Computed values

At the r²SCAN+rVV10, harmonic level, lithium fluoroborate in I4̄2m, tetragonal (remark: relaxed again to a c axis 12% shorter than its try's) shows a r2SCAN frequency of the lowest optical mode at Γ (negative values denote imaginary frequencies) of 153 cm^-1, a highest Γ-point phonon frequency without LO-TO splitting (r2SCAN) of 1041 cm^-1, a r2SCAN minimum phonon frequency ω_min over cell-doubling modes (< 0 if imaginary) of 34 cm^-1, a wavenumber of the largest imaginary mode at the r²SCAN level (written as negative, 0 if absent) of -46 cm^-1 and a maximum phonon wavenumber at the r2SCAN level of 1178 cm^-1.

At the r²SCAN, harmonic level, the calcium zinc germanide Ca₂ZnGe in P2₁/m, monoclinic shows a r2SCAN frequency of the lowest optical mode at Γ (negative values denote imaginary frequencies) of 77 cm^-1, a highest Γ-point phonon frequency without LO-TO splitting (r2SCAN) of 210 cm^-1, a r2SCAN minimum phonon frequency ω_min over cell-doubling modes (< 0 if imaginary) of 51 cm^-1, a wavenumber of the largest imaginary mode at the r²SCAN level (written as negative, 0 if absent) of 0 cm^-1, a maximum phonon wavenumber at the r2SCAN level of 220 cm^-1 and a mean vibrational frequency from the r²SCAN functional of 141 cm^-1.